Computed values

a-InGaZnO$_{4}$ at a low density of 5.53 g/cm³, O atom (bonded to 1 Ga and 3 Zn; to 1 Ga and 2 Zn without the defect; 3.55 Å from the defect) at an O vacancy holding one H (charge +1; as H on metal; the missing O was bonded to 1 Ga and 2 Zn; nearest metals Ga at 1.7 Å, Zn at 1.8 Å, Zn at 2.4 Å, Zn at 3.3 Å and Zn at 3.4 Å)
functional: LAK on r2SCAN geometries
remark: such values missed their lab check; a learned potential made the glass
¹⁷O NMR quadrupolar coupling parameter C_Q: 3.98 MHz